DFT results

Calculations on CsLaRu2O7 [No. 123] with GGA-PBEsol yield a net spin moment of 0.00 μB per atom.
With r2SCAN+rVV10, we obtain for CuTe2Br [No. 14] a net spin moment of 0.00 μB per atom.
With r²SCAN, we obtain for Th6Ni5Bi8 [I-4] a net spin moment of 0.00 μB per atom.
Calculations on Sr3Cu2Fe2O5S2 [No. 139] with r²SCAN yield a net spin moment of 0.00 μB per atom.
With r2SCAN+rVV10, we obtain for CaAl2Si2 [P-3m1] a net spin moment of 0.00 μB per atom.
With r2SCAN+D4, we obtain for TiSbI3Cl4 [No. 148] a net spin moment of 0.00 μB per atom.
Calculations on VRuPt [No. 44] with r²SCAN yield a net spin moment of 0.00 μB per atom.
With GGA-PBE, we obtain for HfVSi [P4/nmm] a net spin moment of 0.00 μB per atom.
With r²SCAN, we obtain for Ca5Rh9Si4 [P-6m2] a net spin moment of 0.00 μB per atom.
Calculations on NeSrTa2O6 [No. 123] with HSE yield a net spin moment of 0.00 μB per atom.
Calculations on MgGa2 [No. 194] with GGA-PBE yield a net spin moment of 0.00 μB per atom.
With r²SCAN, we obtain for Ca2CrRuO6 [P21/c] a net spin moment of 0.40 μB per atom.